First-principles data

ZrVC2 (space group P4/mmm)
functional: PBEsol
ΔHf: -0.51 eV atom⁻¹

Sr4MgTi3O10 (space group I4/mmm)
functional: PBE
remark: doubtful: it includes the strain energy of another functional's geometry
ΔHf: -2.86 eV atom⁻¹

Pb2HfTiO6 (space group P4mm)
functional: PBE
remark: doubtful: it includes the strain energy of another functional's geometry
ΔHf: -2.42 eV atom⁻¹

CdSnTe2 (space group P4mm)
functional: MACE-MPA-0 (machine-learned potential)
remark: doubtful: it includes the strain energy of another functional's geometry
ΔHf: -0.08 eV atom⁻¹

Ta2Nb2WGe5 (space group R-3m)
functional: PBE
ΔHf: 0.19 eV atom⁻¹

RbTaF3 (space group Pm-3m)
functional: PBE
remark: doubtful: a missing or small moment may come from starting with too little spin, or none
ΔHf: -1.79 eV atom⁻¹

Ge2HfTiO6 (space group I4mm)
functional: PBE
remark: doubtful: it includes the strain energy of another functional's geometry
ΔHf: -2.19 eV atom⁻¹

LiSr3SbO6 (space group R-3c)
functional: r2SCAN+D3(BJ)
ΔHf: -2.68 eV atom⁻¹

HfWN2 (space group P-6)
functional: r²SCAN
remark: doubtful: it includes the strain energy of another functional's geometry
ΔHf: -1.19 eV atom⁻¹

La3Fe5SnO14 (space group P321)
functional: PBE+U
ΔHf: -2.47 eV atom⁻¹

La4Pd3O10 (space group I4/mmm)
functional: PBEsol
ΔHf: -2.15 eV atom⁻¹

MnFe3 (space group Pm-3m)
functional: MACE-MPA-0 (machine-learned potential)
ΔHf: 0.03 eV atom⁻¹

KLaNb2O6 (space group P4/mmm)
functional: PBE
ΔHf: -2.74 eV atom⁻¹

Sr3Nb2SnO9 (space group P-3m1)
functional: WC
ΔHf: -2.77 eV atom⁻¹

Ca4PBiO (space group I4mm)
functional: PBE
ΔHf: -1.60 eV atom⁻¹

10H-ZnS
functional: LDA
remark: doubtful: it includes the strain energy of another functional's geometry
ΔHf: -0.90 eV atom⁻¹
lab value: ZnS (F-43m): formation enthalpy = -205.98 kJ/mol, or -1.0674 eV/atom (298 K, more stable of two crystalline forms)

Pb2RuNbO6 (space group I4/m)
functional: LDA
remark: doubtful: it includes the strain energy of another functional's geometry
ΔHf: -1.89 eV atom⁻¹

B1 ZrC
functional: r²SCAN
ΔHf: -1.07 eV atom⁻¹
lab value: formation enthalpy = -201.1 kJ/mol (298 K)

NaHZr2O5 (space group Cm)
functional: PBE
ΔHf: -2.61 eV atom⁻¹

HfTiSi2O8 (space group P2)
functional: MACE-MPA-0+D3(BJ) (machine-learned potential)
ΔHf: -3.10 eV atom⁻¹

BaCaSn2O6 (space group P4/mmm)
functional: r²SCAN
ΔHf: -2.43 eV atom⁻¹

Ir2NiAgAl4 (space group Cmmm)
functional: LDA
ΔHf: -0.65 eV atom⁻¹

ordered SnS1.5Se0.5, sheet
functional: LDA
remark: doubtful: it includes the strain energy of another functional's geometry
ΔHf: -0.42 eV atom⁻¹

HfSnNbSe6 (space group P3m1)
functional: LDA
remark: doubtful: it includes the strain energy of another functional's geometry
ΔHf: -0.79 eV atom⁻¹